First-principles data

With DSH+SOC, we obtain for tetragonal LuNbO₄ (space group I4₁/a) (on the lattice of LuBiO4) a theoretical VBM–CBM gap of 6.7 eV.

With HSE12s+SOC, we obtain for orthorhombic Zn₂GaMg (space group Pmma) (-2% uniaxial strain along [001]) a theoretical VBM–CBM gap of 0.0 eV.